At the MS-B86bl level, a sheet of Ti2TeSe6 (C2/m) (1 layer) (remark: doubtful: it includes the strain energy of another functional's geometry) shows a heat of formation of -0.74 eV per atom. At the WC level, a slab model of the (100) surface of Y<sub>8</sub>Ag<sub>2</sub>Ga (thickness t ≈ 8 Å (ordered-cell indices), Cu substitution at the outermost Ag sites) shows a workfunction of 2.46 eV. At the MACE-MPA-0+D3(BJ) (machine-learned potential) level, Sb<sub>4</sub>Te<sub>3</sub>SeBr<sub>4</sub> (P3m1) shows a G<sub>VRH</sub> of 9.97 GPa, a Young's modulus (Voigt–Reuss–Hill average) of 25.80 GPa, an elastic constant C<sub>11</sub> of 46.05 GPa, an elastic constant C<sub>12</sub> of 19.50 GPa, an elastic constant C<sub>13</sub> of 12.25 GPa and an elastic constant C<sub>33</sub> of 22.93 GPa. At the r2SCAN level, a N<sub>C</sub>[0] center in VW<sub>4</sub>CN<sub>4</sub> (P3m1) (simulation box of 40 atoms) shows an average outward movement of the atoms coordinating the defect site of 0.007 Å.